crystal  case  method  remark  result
clean tantalum (110) surface  reaction WF5* → WF4* + F* (further dissociation; following WF6 → WF5* + F*; the grafted W is bonded to four Ta of the surface), 1.23 nm² cell  rev-vdW-DF2//r²SCAN+rVV10  not checked against measurements; its electronic state is in doubt; the starting surface has a lower form  E_a 0.21 eV
aminated monoclinic HfO2(001), with 3.8 bridging NH2 and 3.8 bridging OH per nm²  reaction N-H* + SiH3(NiPr2) → N-SiH3* + HNiPr2 (first ligand exchange), 1.06 nm² cell  r²SCAN+rVV10  this method missed its lab check on barriers  transition-state energy above the adsorbed reactants 0.98 eV; saddle-point energy relative to the reactant asymptote 0.23 eV; E(TS) − E(adsorbed products) 0.52 eV
trimethylsilylated α-cristobalite SiO2(101) with 2.4 OSiMe3 and 2.4 OH per nm²  etch step (*O)Si(CH3)3 + HF(g) + NH3(g) → *OH + NH3(g) + SiF(CH3)3(g) (HF breaking the last Si-O back bond, with NH3 as the proton's relay), 1.63 nm² cell  RPBE//r²SCAN+rVV10  r2SCAN+rVV10 missed its lab check on barriers  ΔE‡ relative to the adsorbed state 1.19 eV; saddle-point energy relative to the separated reactants 0.67 eV; reverse reaction barrier with the products still adsorbed 2.25 eV; effective barrier including desorption, defined as the largest rise from any state to a later state 1.19 eV
(10-10) surface of β-Si3N4 terminated by NH2 (4.5 nm⁻²) and NH (4.5 nm⁻²)  etch step (*N)3SiF + HF(g) → (*N)2SiF2 + *NH (HF breaking the Si-N back bond, with a neighbouring group of the surface as the proton's relay), 1.32 nm² cell  HSE06-D3(BJ)//r²SCAN+rVV10 with a ωB97M-V cluster correction  r2SCAN+rVV10 missed its lab check on barriers  intrinsic activation barrier (referenced to the adsorbed reactants) 2.18 eV; saddle-point energy relative to the separated-reactant asymptote 1.34 eV; reverse barrier height 1.67 eV
H-terminated Si0.5Ge0.5(100)-(2×1) with one H per dimer atom  etch step (*GeH)(*Si)2SiH + Cl2(g) → (*Si)2SiHCl + *GeHCl (Cl2 breaking the Si-Ge dimer bond), at the Si that starts bonded to H at 1.49, Si at 2.35, Si at 2.36 and Ge at 2.46 Å, whose 2.46 Å bond breaks, 1.22 nm² cell  HSE06-D3(BJ)//r²SCAN+rVV10  r2SCAN+rVV10 missed its lab check on barriers; a lower path may exist; for an etchant aimed at that atom, though a free one may go elsewhere; one random arrangement of the alloy  intrinsic activation barrier (referenced to the adsorbed reactants) 0.54 eV; saddle-point energy relative to the separated-reactant asymptote 0.28 eV; overall reaction barrier, taken as the greatest climb from any state to one after it 0.54 eV
otherwise H-passivated C(111) diamond surface  reaction H(g) + SiH2Cl* → SiH2* + HCl(g) (abstraction by a radical) at a surface C atom, a neighbouring C bears H, 0.88 nm² cell  ωB97M-V//r²SCAN+rVV10 with a CCSD(T) cluster correction  r2SCAN+rVV10 missed its lab check on barriers  transition-state energy relative to the adsorbed state 0.67 eV; ΔE_TS with reactants at infinite separation as reference 0.69 eV; reverse activation barrier measured from the adsorbed final state 0.80 eV; energetic span of the reaction path, desorption included (largest rise from any state to a later one) 0.69 eV
GaAs (111)A (clean, 2x2 reconstruction)  reaction GaCl3(g) → GaCl2* + Cl* (dissociative adsorption; GaCl2 goes to the As atom and Cl to the Ga atom) at two bonded surface atoms (bare Ga and bare As), 1.66 nm² cell  ωB97M-V//r²SCAN+rVV10  r2SCAN+rVV10 missed its lab check on barriers  transition-state energy relative to the adsorbed state 0.16 eV; ΔE_TS with reactants at infinite separation as reference -1.66 eV
amorphous ZnSnO3  reaction Zn-O + H2O → Zn-OH + H-O of one molecule with one Zn-O bond, at one 2.06 Å bond picked as typical, with the attacked Zn bonded to 4 O, and the leaving O to 3 Zn and 1 Sn at angles of 86°, 109° and 118° to the bond  r²SCAN on r²SCAN+rVV10 geometries  barely checked against measurements; a learned potential made the glass; other bonds change too; probably about 0.2 eV too low, to judge by coupled cluster on molecules; the search is unsure in glasses with a metal; includes the molecule's move from another atom, where it may react more easily  activation energy relative to the molecule's lowest-energy state next to the bond 0.27 eV
H/Ge(110) at a coverage of one H on every top-layer Ge atom  etch step (*Ge)(*GeH)2GeF + H2O(g) → (*GeH)2GeF(OH) + *GeH (H2O breaking the Ge-Ge back bond), 1.36 nm² cell  RPBE//r²SCAN+rVV10  r2SCAN+rVV10 missed its lab check on barriers  intrinsic activation barrier (referenced to the adsorbed reactants) 1.47 eV; saddle-point energy relative to the separated-reactant asymptote 1.43 eV; reverse barrier height 0.86 eV
fluorinated w-ZnO(10-10) (11.9 F/nm²)  ligand transfer F* + Al(NMe2)3 → NMe2* + AlF(NMe2)2, which hands NMe2 to a top Zn atom (originally bonded to 4 F and 1 O), 1.34 nm² cell  r²SCAN+rVV10  this method missed its lab check on barriers; a lower path may exist; its electronic state is in doubt; the surface is metastable, as it has a lower form  ΔE‡ relative to the adsorbed state 0.86 eV; saddle-point energy relative to the separated reactants -1.68 eV; reverse reaction barrier with the products still adsorbed 1.09 eV
2×1-reconstructed silicon (100) surface with each dimer capped by one OH and one H, every OH at the same end along the row  reaction O-H* + O-AlMe(OiPr)* → (O)2Al(OiPr)* + CH4 (later ligand exchange; following O-H* + AlMe2(OiPr) → O-AlMe(OiPr)* + CH4; the grafted Al is bonded to one O and one OH of the surface), 1.18 nm² cell  HSE06-D3(BJ)//r²SCAN+rVV10 with a CCSD(T) cluster correction  r2SCAN+rVV10 missed its lab check on barriers  E_a 1.00 eV; back-reaction barrier, largest climb from a minimum to a saddle point 1.51 eV
hydroxylated monoclinic ZrO2(-111) with 4.5 bridging OH/nm²  reaction O-H* + TaCl5 → O-TaCl4* + HCl (first ligand exchange), 1.33 nm² cell  rev-vdW-DF2//r²SCAN+rVV10  r2SCAN+rVV10 missed its lab check on barriers; a more strongly bound state lies off this path; the saddle covers only part of the step  transition-state energy relative to the adsorbed state 0.53 eV